Simulation summary

Crystal & Space group & Method & Result \\
\hline
NaPtCl$_{5}$ & C2/c, #15 & r2SCAN+rVV10 & spin-orbit-corrected cohesive energy E$_{coh}$ 2.94 eV atom⁻¹ \\
YCu4In6 & I-42m & r²SCAN & DOS at E$_{F}$ 0.27 per eV per atom \\